DFT-PBEsol predicts that ordered Si0.5Ge0.4Sn0.1 (R3m) has a volume of 22.3 Å3/atom.